Computed values

Task: estimate the r²SCAN+rVV10 result for monoclinic zinc thioindate (ZnIn2S4) (P2_1/m).
Answer: net spin moment 0.00 μ_B/atom

Q: What does r²SCAN, harmonic give for trigonal ZnBe5N4 (P3m1)?
A: The frequency of the lowest-lying optic mode at the Brillouin-zone centre (r²SCAN, imaginary taken as negative) is 126 cm-1, the highest zone-centre mode frequency from r²SCAN, neglecting LO–TO splitting is 1096 cm-1, the softest cell-doubling zone-boundary phonon in r2SCAN (imaginary frequencies given as negative) is 73 cm-1, the r2SCAN most negative phonon frequency (0 if no imaginary modes) is 0 cm-1, the ω_max (r2SCAN) is 1140 cm-1 and the mean phonon wavenumber at the r²SCAN level is 557 cm-1.

Q: What does r²SCAN+rVV10 give for orthorhombic AlCl2F (Immm)?
A: The E_f is -2.52 eV atom⁻¹.

Q: What does PBEsol, harmonic give for cubic V3Os (Fm-3m)?
A: The lowest zone-centre optic phonon wavenumber calculated with PBEsol (negative when imaginary) is 223 cm-1, the highest Γ-point phonon frequency without LO-TO splitting (PBEsol) is 311 cm-1, the lowest phonon frequency at cell-doubling q-points (PBEsol, negative if imaginary) is 133 cm-1, the PBEsol minimum phonon frequency ω_min (negative if imaginary, otherwise set to 0) is 0 cm-1, the PBEsol highest phonon frequency ω_max is 347 cm-1 and the average phonon wavenumber in GGA-PBEsol is 238 cm-1.

Q: What does r2SCAN give for tetragonal TiMnFe4Si2 (P4/mmm)?
A: The volume is 11.0 Å^3/atom.

Task: estimate the r2SCAN result for tetragonal SrMgBi (I4/mmm) (spin-restricted).
Answer: bulk modulus 37 GPa

Q: What does the Bethe-Salpeter equation (on r²SCAN's bands) give for tetragonal lithium aluminum diselenide (LiAlSe2) (I-42d)?
A: The lowest singlet exciton binding energy from the Bethe–Salpeter equation is 0.206 eV, the energy of the first bright exciton relative to the lowest singlet exciton is 193 meV, the offset above S_1 of the lowest singlet exciton that is not optically dark is 141 meV and the energy of the lowest singlet exciton relative to the lowest triplet is 33.8 meV.

Q: What does a test of r²SCAN's magnetic order (no splitting calculated) give for Cu2ZnO3 (I-4m2)?
A: The average altermagnetic spin splitting (HSE06) is 0.000 eV.

Task: estimate the r²SCAN+U+rVV10 result for monoclinic K2MnAuF8 (C2/m).
Answer: E_f -2.44 eV atom⁻¹

Q: What does HSE06 give for triclinic NaLi3(SO4)2 (P1)?
A: The net spin moment is 0.00 μ_B/atom.

Q: What does r²SCAN+rVV10 give for trigonal LiNb2Se4 (P-3m1)?
A: The E_f is -1.15 eV atom⁻¹.

Q: What does r²SCAN+U give for triclinic Ag2MnV2O8 (P1)?
A: The maximum atomic magnetic moment μ_max is 2.59 μB, the magnetisation μ_0M is 0.00 T and the energy of the lowest non-ferromagnetic order relative to the ferromagnetic state is -1 meV per magnetic atom.